Zr6Al3CN2 [C2/m] by PET-OMAD-S (machine-learned potential) → Hill-averaged shear modulus G$_{H}$ 75.54 GPa, E$_{VRH}$ 188.4 GPa, Poisson's ratio (Hill) 0.247, longitudinal sound velocity v$_{l}$ (polycrystalline) 6.308 km s⁻¹, transverse acoustic velocity v$_{T}$ in polycrystalline form 3.654 km s⁻¹, Debye temperature from elastic constants 475.8 K
HfPdIn [No. 63] by MACE-MPA-0 (machine-learned potential) → Hill-averaged shear modulus G$_{H}$ 38.45 GPa, E$_{VRH}$ 103.5 GPa, Poisson's ratio (Hill) 0.346, longitudinal sound velocity v$_{l}$ (polycrystalline) 3.760 km s⁻¹, transverse acoustic velocity v$_{T}$ in polycrystalline form 1.825 km s⁻¹, Debye temperature from elastic constants 228.1 K
Rb2AcBiS4 [P2/m] by MACE-MPA-0 (machine-learned potential) → Hill-averaged shear modulus G$_{H}$ 20.16 GPa, E$_{VRH}$ 50.84 GPa, Poisson's ratio (Hill) 0.261, longitudinal sound velocity v$_{l}$ (polycrystalline) 3.581 km s⁻¹, transverse acoustic velocity v$_{T}$ in polycrystalline form 2.037 km s⁻¹, Debye temperature from elastic constants 213.7 K
SiGe$_{3}$S$_{4}$Se$_{4}$ [No. 1] by PET-OMAD-S+D3(BJ) (machine-learned potential) → Hill-averaged shear modulus G$_{H}$ 13.29 GPa, E$_{VRH}$ 33.10 GPa, maximum zone-centre phonon frequency ω$_{max}$ of the modelled cell 518.8 cm⁻¹, mixing energy relative to SiSSe and GeSSe in the P21/c structure 1.39 meV atom⁻¹, Poisson's ratio (Hill) 0.245
MgAl$_{2}$SnAs$_{4}$ [No. 121] by PET-MAD-S 1.6 (machine-learned potential) → Hill-averaged shear modulus G$_{H}$ 29.73 GPa, E$_{VRH}$ 76.40 GPa, c$_{11}$ 84.26 GPa, c$_{12}$ 46.42 GPa, c$_{13}$ 46.48 GPa, c$_{33}$ 85.73 GPa
In$_{4}$GaP$_{3}$Bi$_{2}$ [No. 44] by PET-OMat-S (machine-learned potential) → Hill-averaged shear modulus G$_{H}$ 18.35 GPa, E$_{VRH}$ 48.37 GPa, Poisson's ratio (Hill) 0.318, longitudinal sound velocity v$_{l}$ (polycrystalline) 3.470 km s⁻¹, transverse acoustic velocity v$_{T}$ in polycrystalline form 1.792 km s⁻¹, Debye temperature from elastic constants 191.8 K
Mg$_{3}$HfZr$_{5}$N$_{3}$ [No. 8] by PET-OMAD-S (machine-learned potential) → Hill-averaged shear modulus G$_{H}$ 56.96 GPa, E$_{VRH}$ 142.3 GPa, maximum zone-centre phonon frequency ω$_{max}$ of the modelled cell 523.7 cm⁻¹, Poisson's ratio (Hill) 0.249, longitudinal sound velocity v$_{l}$ (polycrystalline) 5.339 km s⁻¹, transverse acoustic velocity v$_{T}$ in polycrystalline form 3.086 km s⁻¹
Hg3BeSe2Te2 [Pmm2] by PBEsol → Hill-averaged shear modulus G$_{H}$ 17.46 GPa, E$_{VRH}$ 46.84 GPa, Poisson's ratio (Hill) 0.342, longitudinal sound velocity v$_{l}$ (polycrystalline) 3.095 km s⁻¹, transverse acoustic velocity v$_{T}$ in polycrystalline form 1.518 km s⁻¹, Debye temperature from elastic constants 167.0 K